| Crystal | Case | Functional | Remark | Result |
|---|---|---|---|---|
| originally adsorbate-free Si(111) in the (2×2) adatom/rest-atom reconstruction, with 2.6 Br nm⁻² added by adsorption | cell area 1.53 nm² | r²SCAN+rVV10 | from a provisional projection | avg. ICOHP (Si–Si back bonds, intact), before modification, surface Si binding 1 added Br -5.03 eV; avg. ICOHP (Si–Si back bonds, intact), after modification, surface Si bound to 1 added Br -5.02 eV |
| 4H-SiC(000-1) with one H on each top C atom, after adsorbing 6.1 HF per nm² | cell area 0.98 nm² | r²SCAN+rVV10 | a rebuilt layer, which a real surface needn't reach; from a provisional projection; on the hexagonally stacked one of this polytype's two terraces | initial mean ICOHP of intact C–Si backbonds, surface C later bonded to 1 added H -7.24 eV; back-bond strength as mean ICOHP after modification, intact C–Si bonds of surface C bonded to 1 added H -7.41 eV |